First-principles data

Compound; System; Method; Remark; Shortest O–W bond length to the surface [Å]; O-W bond length to surface (max) [Å]; Height h above the top non-H atom of the adsorbate-free slab [Å]
W(110) (clean surface); "O atom (bonded to 3 W of the surface; one of 2 alike) of reacted O2 (split into 2 × O (on W)), θ = 0.88 nm⁻²"; r2SCAN+rVV10; other products may be lower; 2.03; 2.08; 1.2